Computed values

ZnMgSe2 (space group P3m1, trigonal) was studied in r2SCAN, where its formation energy equals -1.1 eV atom⁻¹.
ScAsS (space group P4/nmm, tetragonal) was studied in r2SCAN, where its formation energy equals -1.5 eV atom⁻¹.
In2PbF4 (space group I4/mmm) was studied in r2SCAN+rVV10, where its formation energy equals -2.2 eV atom⁻¹.
Within WC, Sn4AuCu3Sr2 (space group P1, triclinic) (remark: doubtful: it includes the strain energy of another functional's geometry) is found to have a formation energy of -0.4 eV atom⁻¹.